crystal & space group & case & theory & remark & result \\
\hline
monoclinic CaBiO$_{2}$F & P2$_{1}$/m & (1 0 0) slab, top layer F, then CaBi & r2SCAN meta-GGA & - & surface energy 0.39 J/m² \\
orthorhombic BaYCuS$_{3}$ & Cmcm & (0 1 1) slab, top layer Cu, then S & r2SCAN meta-GGA & - & surface energy 0.59 J/m² \\
monoclinic CaHfSiO$_{5}$ & C2/c & (1 0 0) slab, top layer O, then O and CaHfSiO & r2SCAN meta-GGA & - & theoretical gap at face 4.85 eV \\
tetragonal Sc$_{2}$VO$_{4}$(AsO$_{4}$) & I$\bar{4}$m2 & neutral point defect v$_{\mathrm{O}}$, under O-rich conditions, 8i site with fractional coordinates 0.31, 0, 0.07 & r2SCAN meta-GGA & - & unrelaxed formation energy 3.69 eV; change of net moment 0.0 μB \\
Ca5Ga2Sb6 & Pbam & N on Sb's site, site 4g at 0.16 0.82 0, in the growth that favours it most & r2SCAN+rVV10 with HSE06 band edges & - & formation energy with Fermi level in mid gap 2.44 eV \\
Ba2FeSbS5 & Pnma & (011) surface, ending in BaS over SbS2 & r2SCAN+rVV10 & - & outer atoms move out from slab middle (S) -0.07 Å; outer atoms move out from slab middle (Ba) -0.18 Å \\
orthorhombic ordered MgSe$_{0.75}$S$_{0.25}$ & Pmn2$_{1}$ & point defect Mg$_{\mathrm{i}}$, growth conditions most conducive to defect formation & r2SCAN+rVV10 with HSE06 band edges & further charges may be stable & formation energy with Fermi level at valence band top (charge +2) -3.66 eV \\
double perovskite Ca$_{2}$CoTeO$_{6}$ & - & (0 0 1) slab, top layer a half layer of Ca$_{2}$O$_{2}$, then 2 O & r2SCAN+U & - & moment within spheres of topmost atoms (Co) 2.54 μB \\
tetragonal CuGa$_{2}$AsS$_{2}$ & I$\bar{4}$m2 & point defect Ga$_{\mathrm{Cu}}$, growth conditions most conducive to defect formation & r2SCAN with HSE06 band edges & - & formation energy with Fermi level in mid gap 0.68 eV \\
orthorhombic PuOsB$_{4}$ & Cmmm & (2 2 1) slab, top layer 2 B, then B & r2SCAN meta-GGA & - & moment within spheres of topmost atoms (Pu) 4.41 μB \\
lanthanum hafnate pyrochlore & - & point defect V$_{\mathrm{La}}$ & r2SCAN with HSE06 band edges & - & transition level above valence band (+3/+2) 0.43 eV; transition level below conduction band (+3/+2) 5.55 eV; transition level above valence band (+2/0) 0.80 eV; transition level below conduction band (+2/0) 5.19 eV; transition level above valence band (-2/-3) 1.11 eV; transition level below conduction band (-2/-3) 4.87 eV \\
tetragonal YbHCl & P4/nmm & (1 0 3) slab, top layer YbCl, then H, from the bulk band edges & r2SCAN meta-GGA & - & ionization energy 2.58 eV \\